Simulation summary

- H-covered Ge(111), neutral S atom on Ge's site, in-plane supercell area 1.25 nm²: r²SCAN+rVV10 (remark: includes a rearrangement of the surface) ⟨d(S–host)⟩ for S in atomic layer 2 2.36 Å, avg. S-host bond length (S in atomic layer 3) 2.37 Å, average S bond length to host neighbours, 4th atomic layer 2.37 Å